{"compound": "AlIr₂MgLa₂", "space_group": "Ibam, orthorhombic", "method": "r2SCAN meta-GGA", "average volume per atom [Å³ per atom]": 22.0}
{"compound": "CrCsGeTe₃", "space_group": "P2₁/m, monoclinic", "method": "r2SCAN+rVV10", "average volume per atom [Å³ per atom]": 33.4}
{"compound": "Ag₃Na₂KP₂", "space_group": "R3̄m, rhombohedral", "method": "r2SCAN meta-GGA", "average volume per atom [Å³ per atom]": 23.1}
{"compound": "DyRe2", "space_group": "P63/mmc", "method": "r2SCAN meta-GGA", "average volume per atom [Å³ per atom]": 18.5}
{"compound": "MgCr₂Sb₂P₄O₁₆", "space_group": "P1̄, triclinic", "method": "r2SCAN+U", "average volume per atom [Å³ per atom]": 13.7}
{"compound": "KCsGeTeS₂", "space_group": "C2/m, monoclinic", "method": "r2SCAN+rVV10", "average volume per atom [Å³ per atom]": 33.8}
{"compound": "Ag₂Ba₃Ge₄", "space_group": "C2/m, monoclinic", "method": "r2SCAN meta-GGA", "average volume per atom [Å³ per atom]": 28.6}
{"compound": "Bi₂InZr₆", "space_group": "P6̄2m, hexagonal", "method": "r2SCAN meta-GGA", "average volume per atom [Å³ per atom]": 23.7}